Calculated properties

Ga5P2AsSb2 [R3m] was studied in PET-MAD-S 1.6 (machine-learned potential) (remark: without LO-TO splitting), where its highest Γ-point phonon frequency equals 366 1/cm. orthorhombic Ga₃AlPAs₃ [Amm2] ((001)-plane biaxial strain: +1.5%) was studied in PBEsol (remark: without LO-TO splitting), where its highest Γ-point phonon frequency equals 365 1/cm. tetragonal HfIr₂Ga [I4/mmm] was studied in PET-OMat-S (machine-learned potential) (remark: without LO-TO splitting), where its highest Γ-point phonon frequency equals 190 1/cm. ScInTe3 [P21/m] was studied in PBEsol (remark: without LO-TO splitting), where its highest Γ-point phonon frequency equals 246 1/cm. Within HSE06, half-Heusler HfPtGe [F4̄3m] (remark: without LO-TO splitting) is found to have a highest Γ-point phonon frequency of 186 1/cm. YTlSSe [P-6m2] (-2.4% uniaxial strain along [0001]) was studied in PBEsol (remark: without LO-TO splitting), where its highest Γ-point phonon frequency equals 277 1/cm. TiCuAl2 [P4/mmm] (on the lattice of ScCuAl2) was studied in PBEsol (remark: without LO-TO splitting), where its highest Γ-point phonon frequency equals 323 1/cm. Within PET-OMat-S (machine-learned potential), orthorhombic VWRhPt [Pmmm] (+3% [100]/[001] shear strain) (remark: without LO-TO splitting) is found to have a highest Γ-point phonon frequency of 234 1/cm. Within PET-OMat-S (machine-learned potential), tetragonal Ti₄PtPd [P4/mmm] (remark: without LO-TO splitting) is found to have a highest Γ-point phonon frequency of 311 1/cm. Within WC, tetragonal BaCuTe₂ [I4̄m2] (remark: without LO-TO splitting) is found to have a highest Γ-point phonon frequency of 180 1/cm.